According to PBE0, MnBeZn$_{2}$O$_{4}$ in I-42m has an atomic volume of 10.7 Å3/atom.